First-principles data

- loss of one H atom from adsorbed H2O to the Co/Si-terminated CoSi(100) surface, leaving OH* and H*: rev-vdW-DF2 dTS(O-H), breaking bond 1.27 Å, rigid-slab imaginary frequency at the first-order saddle point, given as a positive number 1201 cm-1, net adsorbate charge at the transition state from Bader analysis -0.40 e, ΔE_ZPE‡ for the forward reaction -0.18 eV
- H2O* → OH* + H* on the Si-terminated CoSi2(111) surface: rev-vdW-DF2 dTS(O-H), breaking bond 1.28 Å, rigid-slab imaginary frequency at the first-order saddle point, given as a positive number 1228 cm-1, net adsorbate charge at the transition state from Bader analysis -0.40 e, ΔE_ZPE‡ for the forward reaction -0.18 eV
- the reaction HCOOH* + F* → HCOO* + HF* on Mo(321): rev-vdW-DF2 dTS(O-H), breaking bond 1.25 Å, forming H-F bond distance at the TS 1.15 Å, rigid-slab imaginary frequency at the first-order saddle point, given as a positive number 404 cm-1, net adsorbate charge at the transition state from Bader analysis -1.49 e, ΔE_ZPE‡ for the forward reaction -0.12 eV
- surface step CH3CH2OH* + O* → CH3CH2O* + OH* on the (110) face of tungsten: rev-vdW-DF2 dTS(O-H), breaking bond 1.22 Å, forming H-O bond distance at the TS 1.20 Å, rigid-slab imaginary frequency at the first-order saddle point, given as a positive number 791 cm-1, net adsorbate charge at the transition state from Bader analysis -1.19 e, ΔE_ZPE‡ for the forward reaction -0.11 eV